Simulation summary

At the r2SCAN+SOC level, N substituting for C (site 4 of 6) in Sn2Si5C6Ge (R3m) (1 in 18) shows a DOS within ~0.4 eV of E_F of 0.118 states/eV per atom.

At the DFT-HSE06 level, substitutional tungsten on the niobium site (next to 8 Nb) in Nb₉Mo₇ (Pm-3m, no. 221) (site fraction 1/18) shows a DOS within ~0.4 eV of E_F of 0.586 states/eV per atom.

At the optB88-vdW level, HfZr₂TaSe₈ (P2/m, no. 10) shows a DOS within ~0.4 eV of E_F of 0.335 states/eV per atom.

According to DFT-PBEsol, substitutional tin on the silicon site in La₂Fe₂GeSi (P4mm, no. 99) (site fraction 1/4) has a DOS within ~0.4 eV of E_F of 0.944 states/eV per atom.

According to r2SCAN+SOC, Ca5Ga3 (Fmmm) has a DOS within ~0.4 eV of E_F of 0.740 states/eV per atom.

According to rev-vdW-DF2, a neutral tellurium vacancy in CdSnSeTe (R3m, no. 160) (periodic cell with 28 atoms) has a DOS within ~0.4 eV of E_F of 0.255 states/eV per atom.

At the DFT-PBEsol level, a neutral molybdenum vacancy in Ti₆MoCu (I4/mmm, no. 139) (periodic cell with 32 atoms) shows a DOS within ~0.4 eV of E_F of 1.315 states/eV per atom.

According to DFT (LDA), CaAu₂Si₂ (Fmmm, no. 69) has a DOS within ~0.4 eV of E_F of 0.282 states/eV per atom.